First-principles data

r2SCAN predicts that Ba2TaSnO6 [Fm-3m] (remark: doubtful: the cell and its end members may not have kept one structure) has a BaSnO3–BaTaO3 mixing energy (Pm-3m endmembers as reference) of 20.09 meV/atom.